{"compound": "vacancy on the Ga site near the interface of Si3N4 on both polar surfaces of Al0.25Ga0.75N", "system": "depth 3.2 Å in Al0.25Ga0.75N from interface 1 between metal-polar (0001) Al0.25Ga0.75N and Si3N4", "method": "HSE06", "remark": "one site in one model; a metastable level; the defect moves or rebonds away from this site; includes a wider rearrangement of the stack; this method missed its lab check", "transition level above valence band of Al0.25Ga0.75N (+3/+2) [eV]": 1.14}
{"compound": "interstitial H near the interface of Al2O3 on Al0.25Ga0.75N(0001)", "system": "2.1 Å into the amorphous Al2O3 from interface 2, the N face, (000-1), of Al0.25Ga0.75N against Al2O3, bonded to 1 O at charge +1, bonded to 2 Al at charge -1", "method": "TASK", "remark": "one site in one model; its depth differs with its charge; the same calculation in HSE06 missed its lab check", "transition level above valence band of Al0.25Ga0.75N (+1/-1) [eV]": 2.26}
{"compound": "interstitial H near the interface of SiO2 on the polar faces of Al0.25Ga0.75N", "system": "1.5 Å into the amorphous SiO2 from interface 1, the metal face, (0001), of Al0.25Ga0.75N against SiO2, bonded to 1 N at charge +1, bonded to 1 Al at charge -1", "method": "HISS", "remark": "one site in one model; a metastable level in HSE06; the H stays a proton, with its electrons on the stack's own atoms; the same calculation in HSE06 missed its lab check", "transition level above valence band of Al0.25Ga0.75N (0/-1) [eV]": 1.89}